Computed values

rev-vdW-DF2//r2SCAN+rVV10 gives aniline adsorbed on hydroxylated monoclinic ZrO2(-111), with 2.3 terminal OH, 2.3 bridging OH and 2.3 H2O per nm² (associative (non-dissociative) adsorption at 0.75 nm⁻²) (remark: not checked against measurements) an adsorption energy, defined as E(adsorbate/surface) − E(surface) − E(free adsorbate) of -1.14 eV.

ωB97M-V//ωB97X-D3(BJ) gives the gas-phase insertion WH2Cp2 + SiHCl → WH(SiH2Cl)Cp2 (remark: this method missed its lab check on activation energies) an enthalpy barrier at 298 K with respect to the free reactants on the singlet potential energy surface of -19.7 kJ/mol.

DFT-HSE06 gives a C-on-O substitution paired with an interstitial Na atom in alpha-quartz SiO2 (charge 0, spin 1/2, about C1 symmetry, nucleus: Si with 3 O at 1.60 to 1.65 Å and 1 C at 1.85 Å, part of the defect, 1.85 Å from the atom with the most spin) (remark: the isotropic part lacks core polarization) an A_iso(²⁹Si) of 42.6 MHz and an anisotropic ²⁹Si hyperfine constant b (A∥ = a + 2b) of -1.30 MHz.

PBEsol on r2SCAN geometries gives Ta on W's site in amorphous W50Si20N30 (mean over sites) (remark: not checked against measurements; a learned potential made the glass; some hops don't start from their lowest state; sites were chosen for an easy hop of the host's atom) a solute–vacancy binding energy for an adjacent W vacancy (positive = attraction) of 0.07 eV, a migration energy for exchange with a neighbouring W vacancy of 1.08 eV and a vacancy-assisted diffusion activation energy measured from the W self-diffusion value (difference of migration barriers, less the binding to the vacancy) of -0.26 eV.